First-principles data

r²SCAN gives La2ZnGe3 in Pmm2 a formation enthalpy of -0.78 eV per atom. r²SCAN gives rhombohedral Ga₅Rh₉Sr₄ in R3̄m a formation enthalpy of -0.64 eV per atom. r2SCAN+U+rVV10 gives Rb2MoI5Br in Fmm2 a formation enthalpy of -1.00 eV per atom. r²SCAN predicts that Ta2Pd8Ga in Immm has a formation enthalpy of -0.44 eV per atom. r2SCAN+rVV10 predicts that C8H4N2O2 in P21/c has a formation enthalpy of -0.13 eV per atom. r2SCAN+U predicts that monoclinic NiAgP₄O₁₂ in C2/c has a formation enthalpy of -2.06 eV per atom. r²SCAN gives Ca3LaTl4 in R-3m a formation enthalpy of -0.54 eV per atom. r²SCAN gives rhombohedral ZnSc₃N in R3̄c a formation enthalpy of -1.11 eV per atom. r²SCAN predicts that Y6PS5 in C2/m has a formation enthalpy of -2.23 eV per atom. r2SCAN+U predicts that tetragonal NpCeLi₂F₈ in I4̄ has a formation enthalpy of -3.92 eV per atom. r²SCAN predicts that triclinic HgAg₂AcF₈ in P1̄ has a formation enthalpy of -2.38 eV per atom. r2SCAN+rVV10 gives RbBiMnTe3 in P21/m a formation enthalpy of -0.69 eV per atom. r²SCAN gives triclinic CaCm(PO₄)₂ in P1̄ a formation enthalpy of -2.88 eV per atom. r²SCAN gives Ti6Fe5Co in Cmmm a formation enthalpy of -0.25 eV per atom. r2SCAN+rVV10 gives triclinic C₁₂H₈Cl₃NO₂S in P1̄ a formation enthalpy of -0.17 eV per atom. r²SCAN gives Rb2AgPbF6 in Fm-3m a formation enthalpy of -2.36 eV per atom. r²SCAN predicts that monoclinic Zn₂Sc₂Ge₃ in C2/m has a formation enthalpy of -0.51 eV per atom. r2SCAN+rVV10 gives rhombohedral CdNa₂Rb₂P₂ in R3̄m a formation enthalpy of -0.40 eV per atom. r²SCAN gives La2Mg3Ni2Zn in Cm a formation enthalpy of -0.25 eV per atom. r²SCAN gives monoclinic Pt₂Pd₈Sb in C2/m a formation enthalpy of -0.18 eV per atom. r²SCAN predicts that cubic Mg₂₃La₆ in Fm3̄m has a formation enthalpy of -0.11 eV per atom. r²SCAN gives tetragonal Co₂Hf₂La in I4/mmm a formation enthalpy of -0.08 eV per atom. r²SCAN predicts that tetragonal Zn₄Ni₁₅Sc in P4/mmm has a formation enthalpy of -0.15 eV per atom. r²SCAN predicts that hexagonal Mn₁₀Ge₃Si₃ in P6̄2m has a formation enthalpy of -0.27 eV per atom.